Calculated properties

| formula | case | method | remark | static relative permittivity ε$_r$ (lowest principal value) | intermediate principal static relative permittivity | largest principal zero-frequency dielectric constant |
|---|---|---|---|---|---|---|
| BaZrO$_3$ perovskite containing 1 zirconium vacancy and 2 oxygen vacancies per 8 formula units | lowest arrangement found, stress-free, space group Pm, pseudocubic axes a ≤ b ≤ c, single domain at 0 K and fixed strain | LDA | the same calculation in r2SCAN+rVV10 missed its lab check; the cell is polar, so this may be a frozen ferroelectric's response | 34.0 | 44.7 | 64.2 |